Simulation summary

Crystal	System	Method	Remark	Isotropic hyperfine parameter a(⁶⁹Ga) [MHz]	Dipolar hyperfine coupling T(⁶⁹Ga) (A∥ = A_iso + 2T) [MHz]
alpha-GaN	complex of Mn incorporated on the Ga sublattice and Al incorporated on the Ga sublattice, charge -1, spin 5/2, about C1 symmetry, nucleus: Ga with 4 N at 1.90 to 1.96 Å, 3.2 Å from the atom with the most spin	HSE06	the isotropic part lacks core polarization	8.29	0.56